Calculated properties

Compound; Space group; Case; Theory; Remark; Result
ScNbC2 (scandium niobium carbide); R-3m; -; r²SCAN; -; density of states within about 0.2 eV of the Fermi level 0.138 states/eV per atom
Sc2ZnSiO6; P21/c; +1.5% shear strain between [100] and [010]; PBEsol; doubtful; hole mass (harmonic mean over directions) 3.022 m_e